ZnRu5Nb4 (P4/mmm, no. 123), neutral niobium vacancy (14-fold site), 40 atoms/cell by DFT-PBEsol -> mean density of states in a window of roughly ±0.4 eV centred on E_F 0.809 states/eV per atom
NiS (P42/mmc, no. 131) by r2SCAN+rVV10 -> mean density of states in a window of roughly ±0.4 eV centred on E_F 0.468 states/eV per atom
Sc4As3S (Cmmm, no. 65) by DFT-PBEsol -> mean density of states in a window of roughly ±0.4 eV centred on E_F 0.264 states/eV per atom
Ta2BaKO6 (Fm-3m, no. 225) by DFT (r2SCAN) -> mean density of states in a window of roughly ±0.4 eV centred on E_F 0.174 states/eV per atom